Computed values

C34H44 (#2) by HSE06+D3 => d_max from H to its first coordination shell 1.098 Å
C36H32O4 (#2), P = 1 GPa by rVV10 => d_max from H to its first coordination shell 1.099 Å, relative change in volume ΔV/V0 -6.027 %
C3H5N9 (P-1), at 1.5 GPa by HSE06+D3 => d_max from H to its first coordination shell 1.091 Å, relative change in volume ΔV/V0 -8.175 %
C16H6S6 (#15), P = 1.5 GPa by r²SCAN+D3(BJ) => d_max from H to its first coordination shell 1.081 Å, relative change in volume ΔV/V0 -7.896 %
C7H4Cl2O (#4), (001) biaxial strain, ε = +3% by HSE06+D3 => d_max from H to its first coordination shell 1.106 Å, strain perpendicular to the (001) plane -2.863 %
C4H10NO5Re (#29), P = 2 GPa by r²SCAN+D3(BJ) => d_max from H to its first coordination shell 1.096 Å, relative change in volume ΔV/V0 -8.697 %
C7H3F2N (P21/m), at 3 GPa by HSE06+D3 => d_max from H to its first coordination shell 1.078 Å, relative change in volume ΔV/V0 -15.30 %
C4H5NO3 (#19), P = 2 GPa by HSE06+D3 => d_max from H to its first coordination shell 1.091 Å, relative change in volume ΔV/V0 -10.54 %
C6H12N2S4 (#2), P = 1 GPa by r²SCAN+D3(BJ) => d_max from H to its first coordination shell 1.090 Å, relative change in volume ΔV/V0 -5.202 %
C3H3N3S3 (#2), P = 2 GPa by r²SCAN+D3(BJ) => d_max from H to its first coordination shell 1.034 Å, relative change in volume ΔV/V0 -10.11 %
C16H4Cl4N4 (#2) by HSE06+D3 => d_max from H to its first coordination shell 1.083 Å
C6H14O5 (C2), at 3 GPa by r²SCAN+D3(BJ) => d_max from H to its first coordination shell 1.100 Å, relative change in volume ΔV/V0 -10.89 %